CdTe [F-43m], slip by 1/2[1-10] on (111), in the shuffle set, under 3% tensile strain along the plane's normal, counting the work against that constant stress / DFT (r2SCAN) (remark: not checked against measurements) / γ<sub>us</sub> (normal and lateral relaxation): 448 mJ/m² / normalised shear displacement at the peak of the γ-line, relaxed laterally and along the normal: 0.5
gallium antimonide [F-43m], glide on (111) with slip vector 1/2[1-10], in the shuffle set, with 10×10²⁰ free electrons per cm³ / LDA on r²SCAN geometries (remark: not checked against measurements) / γ<sub>us</sub> (normal relaxation only): 673 mJ/m²
platinum silicide [Pnma], shear displacement by [010] across the (101) plane, between atomic planes 1.53 Å apart, axes b < a < c / LDA on r²SCAN geometries (remark: not checked against measurements) / γ<sub>us</sub> (normal and lateral relaxation): 681 mJ/m²
zinc sulfide [F-43m], glide on (111) with slip vector 1/6[11-2], in the glide set / LDA on r²SCAN geometries (remark: not checked against measurements) / γ<sub>us</sub> (normal relaxation only): 885 mJ/m² / γ-surface energy at the full slip vector, atoms relaxed only perpendicular to the slip plane: 16.2 mJ/m²
GaN [P63mc], slip by 1/3[-12-10] on (10-10), between atomic planes 1.79 Å apart, under 3% compressive strain along the plane's normal, counting the work against that constant stress / HSE06 on r²SCAN geometries (remark: not checked against measurements) / γ<sub>us</sub> (normal relaxation only): 2796 mJ/m²
nickel monoaluminide [Pm-3m], shear displacement by [001] across the (100) plane / RPBE on r²SCAN geometries (remark: not checked against measurements) / γ<sub>us</sub> (normal relaxation only): 1320 mJ/m²
silicon carbide [P6<sub>3</sub>mc], glide on (0001) with slip vector 1/3[1-100], 6H polytype, in the glide set, under 2% tensile biaxial strain in the plane / LDA on r²SCAN geometries (remark: not checked against measurements) / γ<sub>us</sub> (normal relaxation only): 2752 mJ/m² / γ-surface energy at the full slip vector, atoms relaxed only perpendicular to the slip plane: 2.7 mJ/m²
zinc oxide [P6<sub>3</sub>mc], glide on (0001) with slip vector 1/3[1-100], in the glide set / LDA on r²SCAN geometries (remark: not checked against measurements) / γ<sub>us</sub> (normal relaxation only): 1062 mJ/m² / γ-surface energy at the full slip vector, atoms relaxed only perpendicular to the slip plane: 52.6 mJ/m²
IrAl [Pm-3m], slip by [001] on (110), under 2% compressive biaxial strain in the plane / DFT (r2SCAN) (remark: not checked against measurements; the true top may lie between two points) / γ<sub>us</sub> (normal and lateral relaxation): 778 mJ/m² / normalised shear displacement at the peak of the γ-line, relaxed laterally and along the normal: 0.27
titanium aluminide [P4/mmm], glide on (111) with slip vector 1/2[1-10], under 3% compressive strain along the plane's normal, counting the work against that constant stress / LDA on r²SCAN geometries (remark: not checked against measurements) / γ<sub>us</sub> (normal and lateral relaxation): 552 mJ/m²
Ir [Fm-3m], slip by 1/6[11-2] on (111), under 2% compressive biaxial strain in the plane / RPBE on r²SCAN geometries (remark: not checked against measurements) / γ<sub>us</sub> (normal relaxation only): 631 mJ/m² / γ-surface energy at the full slip vector, atoms relaxed only perpendicular to the slip plane: 371 mJ/m²
aluminum phosphide [F-43m], glide on (001) with slip vector 1/2[110], between atomic planes 1.37 Å apart / HSE06 on r²SCAN geometries (remark: not checked against measurements) / γ<sub>us</sub> (normal relaxation only): 2804 mJ/m²
gallium arsenide [P6<sub>3</sub>mc], glide on (0001) with slip vector 1/3[1-100], in the glide set / DFT (r2SCAN) (remark: not checked against measurements) / γ<sub>us</sub> (normal relaxation only): 1305 mJ/m² / fractional slip displacement at the energy maximum, relaxed only along the plane normal: 0.5 / peak restoring shear stress from the GSFE curve, normal-only relaxation: 18.69 GPa / γ-surface energy at the full slip vector, atoms relaxed only perpendicular to the slip plane: -37.2 mJ/m²
rhodium [Fm-3m], glide on (111) with slip vector 1/2[1-10] / DFT (r2SCAN) (remark: not checked against measurements) / γ<sub>us</sub> (normal relaxation only): 968 mJ/m² / fractional slip displacement at the energy maximum, relaxed only along the plane normal: 0.5 / peak restoring shear stress from the GSFE curve, normal-only relaxation: 13.37 GPa
zinc telluride [F-43m], glide on (111) with slip vector 1/2[1-10], in the shuffle set, under 3% compressive strain along the plane's normal, counting the work against that constant stress / DFT (r2SCAN) (remark: not checked against measurements) / γ<sub>us</sub> (normal and lateral relaxation): 661 mJ/m² / normalised shear displacement at the peak of the γ-line, relaxed laterally and along the normal: 0.5
tungsten disilicide [I4/mmm], glide on (110) with slip vector 1/2[1-11], between atomic planes 2.29 Å apart, under 2% compressive biaxial strain in the plane / PBEsol on r²SCAN geometries (remark: not checked against measurements) / γ<sub>us</sub> (normal and lateral relaxation): 2128 mJ/m²
BeSe [F-43m], slip by 1/2[110] on (001), between atomic planes 1.29 Å apart / PBEsol on r²SCAN geometries (remark: not checked against measurements) / γ<sub>us</sub> (normal relaxation only): 2623 mJ/m²
indium phosphide [F-43m], glide on (111) with slip vector 1/6[11-2], in the glide set, under 2% tensile biaxial strain in the plane / HSE06 on r²SCAN geometries (remark: not checked against measurements) / γ<sub>us</sub> (normal relaxation only): 1022 mJ/m² / γ-surface energy at the full slip vector, atoms relaxed only perpendicular to the slip plane: 21.9 mJ/m²
GaP [P63mc], slip by 1/3[-12-10] on (10-10), between atomic planes 2.22 Å apart / HSE06 on r²SCAN geometries (remark: not checked against measurements) / γ<sub>us</sub> (normal relaxation only): 1522 mJ/m²
alumina [R-3c], glide on (0001) with slip vector 1/3[11-20], between atomic planes 0.48 Å apart / DFT (r2SCAN) (remark: not checked against measurements) / γ<sub>us</sub> (normal relaxation only): 4031 mJ/m² / fractional slip displacement at the energy maximum, relaxed only along the plane normal: 0.56 / peak restoring shear stress from the GSFE curve, normal-only relaxation: 44.35 GPa
carbon [Fd-3m], glide on (111) with slip vector 1/2[1-10], in the shuffle set, with 10×10²⁰ free electrons per cm³ / PBEsol on r²SCAN geometries (remark: not checked against measurements) / γ<sub>us</sub> (normal relaxation only): 8252 mJ/m²
boron arsenide [F-43m], glide on (111) with slip vector 1/2[1-10], in the glide set / PBEsol on r²SCAN geometries (remark: not checked against measurements) / γ<sub>us</sub> (normal relaxation only): 5990 mJ/m²
Cu<sub>3</sub>Pd intermetallic [Pm-3m], glide on (001) with slip vector 1/2[110], between atomic planes 1.84 Å apart / DFT (r2SCAN) (remark: not checked against measurements) / γ<sub>us</sub> (normal relaxation only): 815 mJ/m² / fractional slip displacement at the energy maximum, relaxed only along the plane normal: 0.5 / peak restoring shear stress from the GSFE curve, normal-only relaxation: 10.57 GPa / γ-surface energy at the full slip vector, atoms relaxed only perpendicular to the slip plane: -43.6 mJ/m²
vanadium aluminum carbide [P6<sub>3</sub>/mmc], glide on (0001) with slip vector 1/3[11-20], between atomic planes 2.16 Å apart / LDA on r²SCAN geometries (remark: not checked against measurements) / γ<sub>us</sub> (normal and lateral relaxation): 1050 mJ/m²